Simulation summary

Q: What does PBEsol give for Ra2Sr2SiGe in P-4m2, no. 115?
A: The VRH shear modulus G is 10.66 GPa, the polycrystalline Young's modulus (Hill) is 27.71 GPa, the C11 is 36.62 GPa, the C12 is 22.61 GPa, the C13 is 9.89 GPa and the C33 is 49.83 GPa.